Simulation summary

Compound, Symmetry, Case, Method, Remark, Calculated VBM–CBM gap [eV]
Sr3Ca5, R-3m, -, HSE06, -, 0.00
Mo4S2Te5Se, Pm, -, LDA, -, 0.61
MgZr3N4 (100), I4/mmm, 6.8 Å film, HSE06, -, 0.00
Ni3Bi2Te2, -, "(001) thin film, about 12 Å thick (on the ordered crystal's own axes), with As for the outermost Bi", PBEsol, -, 0.00
scheelite-type EuMoO4, -, -, r2SCAN, -, 0.00
HfAuIn (11-20), P-6m2, 4.7 Å film, HSE06, -, 0.00
LiBaGaP2 (001), C2/m, 8.3 Å film, HSE06, -, 1.41
MgCd7Ga, Fmm2, -, HISS, -, 0.00
MgCoGa2, -, "(010) thin film, about 7 Å thick (on the ordered crystal's own axes), with In for the outermost Ga", LDA, -, 0.00
Ba2TaAs3, -, "(100) thin film, about 13 Å thick (on the ordered crystal's own axes)", BLYP, -, 0.00
TaMoN, P4/nmm, -, r2SCAN+SOC, -, 0.00
CsAuClF2 (100), C2/m, 9.4 Å film, r2SCAN, doubtful, 1.26